Computed values

Within DFT (LDA), MgTiCu2 [P4/mmm, no. 123] is found to have an atomic volume of 14.1 A^3/atom.
magnesium tungsten oxide [I4_1/a, no. 88] was studied in DFT-r2SCAN, where its density equals 6.896 g/cc, its nearest-neighbor distance averaged over all atoms equals 1.864 Å, its lattice parameter a equals 4.937 Å, its cell parameter along the c axis equals 10.75 Å and its mean distance d_avg of the 8 nearest atoms from the Mg site equals 2.259 Å. When MgWO4 (monoclinic, P2/c) is measured, the density is 6.8 g/cm³.
Within DFT-PBEsol, ordered Mg0.25Cd0.25Zn0.5O [Cmmm, no. 65] (remark: doubtful) is found to have an εs of 27.4.
Within r2SCAN+D3(BJ), Hf3GeO8 [Pmmm, no. 47] (remark: without LO-TO splitting) is found to have a highest Γ-point phonon frequency of 868 1/cm.
BaGa3Al [I4mm, no. 107] was studied in WC, where its atomic volume equals 22.4 A^3/atom.
AgCdSn [I4mm] was studied in DFT-r2SCAN, where its formation energy from the elements equals 0.09 eV per atom.
ordered TaVGe0.5Si0.5 [P4mm, no. 99] was studied in PET-MAD-S 1.6 (machine-learned potential), where its frequency of the lowest Γ-point optical mode (negative values denote imaginary frequencies) equals 100.5 1/cm.
Within r2SCAN+D3(BJ)-ATM, Sr6Te2S3Se [C2, no. 5] is found to have a hole conductivity effective mass (directional harmonic mean) of 0.505 m₀ and a mixing energy relative to Sr6S5Se and Sr6Te5Se in the C2/m structure of 40.33 meV per atom.